Calculated properties

Calculations on the reaction Si-C + H2 → Si-H + H-C of one molecule with one Si-C bond in Si32C16O48H32 supercell representing OSG (SiCOH) with one CH2 bridge per three oxygen bridges (for one representative 1.86 Å Si–C bond, attacked Si coordinated by 2 O and 2 C, leaving C by 2 H and 2 Si, at 107°, 110° and 115° to the breaking bond) with r2SCAN on r2SCAN+rVV10 geometries (remark: not checked against measurements; the glass is a bond-switching model) yield a pre-reactive complex energy relative to the separated reactants (free molecule and empty glass) of 0.04 eV.